trigonal Ni$_{3}$AlO$_{6}$ in P$\bar{3}$m1, #164 / r²SCAN, for the best-conducting or the mean polarisation (remark: above a zero of ε1 at 0.16 eV that is too damped to count) / lowest plasmon energy for the most conductive or the average polarisation 21.74 eV
orthorhombic Ti$_{5}$Mo$_{3}$ in Pmm2, #25 / r²SCAN, for the best-conducting or the mean polarisation (remark: above a zero of ε1 at 2.90 eV that is too damped to count) / lowest plasmon energy for the most conductive or the average polarisation 11.22 eV
hexagonal TiNiP$_{2}$ in P6$_{3}$/mmc, #194 / r²SCAN, for the best-conducting or the mean polarisation (remark: above a zero of ε1 at 1.54 eV that is too damped to count) / lowest plasmon energy for the most conductive or the average polarisation 21.03 eV
tetragonal Mn$_{5}$GeB$_{2}$ in I4/mcm, #140 / r²SCAN, for the best-conducting or the mean polarisation (remark: above a zero of ε1 at 0.92 eV that is too damped to count) / lowest plasmon energy for the most conductive or the average polarisation 22.79 eV
L10 CrPt / r²SCAN, for the best-conducting or the mean polarisation (remark: above a zero of ε1 at 0.67 eV that is too damped to count) / lowest plasmon energy for the most conductive or the average polarisation 11.49 eV
orthorhombic HfNiBi in Pmma, #51 / r²SCAN, for the best-conducting or the mean polarisation (remark: above a zero of ε1 at 3.87 eV that is too damped to count) / lowest plasmon energy for the most conductive or the average polarisation 15.96 eV
cubic Ta$_{6}$RhAu in Pm$\bar{3}$, #200 / r²SCAN, for the best-conducting or the mean polarisation (remark: above a zero of ε1 at 0.73 eV that is too damped to count) / lowest plasmon energy for the most conductive or the average polarisation 18.41 eV
rhombohedral Ta$_{2}$Al$_{4}$C$_{5}$ in R$\bar{3}$m, #166 / r²SCAN, for the best-conducting or the mean polarisation / lowest plasmon energy for the most conductive or the average polarisation 1.53 eV